monoclinic ZrO2 in P21/c, Al on Zr's site next to Ge on Zr's site, charge 0, spin 1/2, about C1 symmetry, nucleus: Zr with 7 O at 2.03 to 2.29 Å, 2.21 Å from the atom with the most spin by hybrid DFT (HSE06) (remark: a lower, rearranged state exists) -> quadrupole coupling eQVzz/h of ⁹¹Zr 34.0 MHz, field-gradient asymmetry η 0.35, net spin on the atom (in its Voronoi cell) -0.008 electrons, net s spin on the atom (in its PAW sphere) -0.001 electrons, net d spin on the atom (in its PAW sphere) -0.007 electrons
ordered Hf0.5Zr0.5O2 in Pc, no. 7, pair made of an Y substitutional on Hf and a W substitutional on Hf, polar orthorhombic phase, Hf and Zr in alternate (001) planes, charge 0, spin 1/2, about C1 symmetry, nucleus: Zr with 7 O at 2.02 to 2.27 Å, 3.41 Å from the atom with the most spin by DD-PBE0 on HSE06 geometries (remark: not checked against measurements; the sign means little, as η is near 1) -> quadrupole coupling eQVzz/h of ⁹¹Zr 23.3 MHz